Compound, System, Theory, Remark, Result
the reaction Ir(hfac)(CO)2* → Ir(CO)2* + hfac* on Ir(111) precovered with 5.6 NH per nm², "1.61 nm² cell, hfac: hexafluoroacetylacetonate", RPBE//rev-vdW-DF2, "the layer has a lower arrangement that the search missed; the barrier may be too high, as the path starts above the reactants' lowest state; counts from the reactant's rearranged layer; the top may be too high, as its layer is in a higher form than the reactant's; the search may have missed a lower arrangement of the layer", transition-state energy relative to the gas-phase reactant 2.03 eV
"Al(CH3)2Cl* → Al(CH3)2* + Cl* on RuAl(100), Al-terminated, 6.5 CH3 nm⁻² precoverage", slab area 1.07 × 10⁻¹⁴ cm² per cell, optB88-vdW//rev-vdW-DF2, "the same calculation in rev-vdW-DF2 missed its lab check on clean surfaces' barriers; the saddle has no imaginary mode on a rigid slab; the layer rearranges into a higher form than its reference, and a lower one may exist", transition-state energy relative to the gas-phase reactant 0.59 eV
the reaction Mo(CH2CHCHCH2)3* → Mo(CH2CHCHCH2)2(CH2CHCCH2)* + H* on Mo(110) precovered with 1.7 CH2CHCHCH2 per nm², 1.75 nm² cell, RPBE//rev-vdW-DF2, any barrier to entering the layer is left out, transition-state energy relative to the gas-phase reactant 0.63 eV
the reaction CoH(PF3)4* → Co(PF3)4* + H* on Co/Si-terminated CoSi(100) precovered with 14.1 Si per nm², 1.56 nm² cell, RPBE//rev-vdW-DF2, the surface itself rearranges, transition-state energy relative to the gas-phase reactant 0.73 eV
reaction Al(CH3)2Cl* → Al(CH3)Cl* + CH3* on Al-terminated γ-TiAl(110) precovered with 4.4 N(CH3)2 per nm², slab area 1.37 × 10⁻¹⁴ cm² per cell, RPBE//rev-vdW-DF2, -, transition-state energy relative to the gas-phase reactant 2.79 eV
reaction Ni(iPr-amd)2* → Ni(iPr-amd)* + iPr-amd* on Ni/Si-terminated NiSi(111) precovered with 3.9 Cl per nm², "1.54 nm² cell, iPr-amd: N,N'-diisopropylacetamidinate", r²SCAN+rVV10//rev-vdW-DF2, "the same calculation in rev-vdW-DF2 missed its lab check on clean surfaces' barriers; the saddle has no imaginary mode on a rigid slab; the layer rearranges into a higher form than its reference, and a lower one may exist; the search may have missed a lower arrangement of the layer", transition-state energy relative to the gas-phase reactant -2.06 eV
reaction CO2* → CO* + O* on Si-terminated tetragonal MoSi2(112) precovered with 9.7 CO per nm², slab area 1.24 × 10⁻¹⁴ cm² per cell, optB88-vdW//rev-vdW-DF2, "the same calculation in rev-vdW-DF2 missed its lab check on clean surfaces' barriers; the layer has a lower arrangement that the search missed; the surface itself rearranges; the layer rearranges into a higher form than its reference, and a lower one may exist; may include a further rebuilding of the surface; the top lies below the separated reactants or products", "transition-state energy relative to the gas-phase reactant -0.17 eV; ETS(covered) − ETS(clean), both relative to the gas phase 0.07 eV"
Al(C2H5)3(a) → Al(C2H5)2(a) + C2H5(a) on Al-terminated Al3Ti(110) with 2.9 adsorbed CH3CH(CH3)O per nm², slab area 1.4 × 10⁻¹⁴ cm² per cell, RPBE//rev-vdW-DF2, the layer rearranges into a lower form than its reference; any barrier to entering the layer is left out, transition-state energy relative to the gas-phase reactant 1.51 eV
reaction AlH3(N(CH3)3)* → AlH2(N(CH3)3)* + H* on Ru(0001) precovered with 1.3 hfac per nm², "1.59 nm² cell, hfac: hexafluoroacetylacetonate", r²SCAN+rVV10//rev-vdW-DF2, the same calculation in rev-vdW-DF2 missed its lab check on clean surfaces' barriers, transition-state energy relative to the gas-phase reactant -5.00 eV
the reaction RhCl3* → RhCl2* + Cl* on Si-terminated MnP-type RhSi(011) (axes b < a < c) precovered with 15.2 H per nm², 1.58 nm² cell, optB88-vdW//rev-vdW-DF2, the same calculation in rev-vdW-DF2 missed its lab check on clean surfaces' barriers; the saddle has no imaginary mode on a rigid slab, "transition-state energy relative to the gas-phase reactant -2.78 eV; ETS(covered) − ETS(clean), both relative to the gas phase 1.66 eV"
H elimination from adsorbed H2O to adsorbed OH on Si-terminated PtSi(011) (lattice axes b < a < c) carrying 7.6 O/nm², slab area 1.58 × 10⁻¹⁴ cm² per cell, optB88-vdW//rev-vdW-DF2, the same calculation in rev-vdW-DF2 missed its lab check on clean surfaces' barriers; the layer has a lower arrangement that the search missed; the surface itself rearranges; counts from the reactant's rearranged layer; may include a further rebuilding of the surface; any barrier to entering the layer is left out, transition-state energy relative to the gas-phase reactant -0.34 eV
reaction Rh(MeCp)(chd)* → Rh(cyclo[CH2CHCHCHCHCH])(MeCp)* + H* on Rh(111) precovered with 10.2 H per nm², "1.57 nm² cell, chd: 1,3-cyclohexadiene", RPBE//rev-vdW-DF2, any barrier to entering the layer is left out, transition-state energy relative to the gas-phase reactant 1.32 eV